Calculated properties

r2SCAN+rVV10 gives RbCu2As4 (I4/mmm) a ΔH$_{f}$ of -0.19 eV atom⁻¹.